{"formula": "film of Y6WO12(11-20) on rhombohedral GeTe(11-20)", "xc": "r2SCAN+rVV10", "work of separation [J/m²]": 0.88, "shortest distance across [Å]": 1.83, "interface dipole [eV]": -2.10}
{"formula": "Al(111) coating on TiSi2(111) (C54 type)", "xc": "r2SCAN+rVV10", "work of separation [J/m²]": 1.74, "work of adhesion (at most twice the metal's surface energy) [J/m²]": 1.74, "contact angle [degrees]": 46, "spacing [Å]": 1.82}
{"formula": "film of Cr(110) on As2O5(100)", "xc": "r2SCAN+rVV10", "remark": "this method failed a lab check: work of separation", "work of separation [J/m²]": 4.57}
{"formula": "film of InAs(110) on TbN(100)", "xc": "r2SCAN+rVV10", "work of separation [J/m²]": 0.61, "shortest distance across [Å]": 2.31, "interface dipole [eV]": 1.45}
{"formula": "film of ZrRh3(111) on Ti2AlC(0001)", "xc": "r2SCAN+rVV10", "work of separation [J/m²]": 5.32, "shortest distance across [Å]": 2.54, "contact potential [eV]": -0.17}
{"formula": "film of Ge2ON2(010) on rhombohedral InSe(0001)", "xc": "r2SCAN+rVV10", "work of separation [J/m²]": 0.32, "shortest distance across [Å]": 2.85, "interface dipole [eV]": 0.78}
{"formula": "Al(001) coating on rock salt-type NaCl(001)", "xc": "r2SCAN+rVV10", "remark": "this method failed a lab check: a work of adhesion's change between two substrates", "work of separation [J/m²]": 0.23, "work of adhesion (at most twice the metal's surface energy) [J/m²]": 0.23, "contact angle [degrees]": 144, "measured": "Al on NaCl: work of adhesion 0.334 J/m²"}
{"formula": "film of CsF(100) on As2Se3(010)", "xc": "r2SCAN+rVV10", "work of separation [J/m²]": 0.26, "shortest distance across [Å]": 3.15, "interface dipole [eV]": -0.48}
{"formula": "film of Ti2GaN(0001) on YGe(010)", "xc": "r2SCAN+rVV10", "work of separation [J/m²]": 3.49, "shortest distance across [Å]": 2.52, "contact potential [eV]": 0.43}
{"formula": "film of AgI(110) on La2Hf2O7(110)", "xc": "r2SCAN+rVV10", "work of separation [J/m²]": 0.46, "shortest distance across [Å]": 2.23, "interface dipole [eV]": 1.06}
{"formula": "film of B13C2(01-12) on CrN(100)", "xc": "r2SCAN+rVV10", "remark": "this method failed a lab check: work of separation", "work of separation [J/m²]": 2.54}
{"formula": "Pt(111) coating on monazite-type LaPO4(001)", "xc": "r2SCAN+rVV10", "remark": "this method failed a lab check: a work of adhesion's change between two substrates", "work of separation [J/m²]": 0.84, "work of adhesion (at most twice the metal's surface energy) [J/m²]": 0.84, "contact angle [degrees]": 127}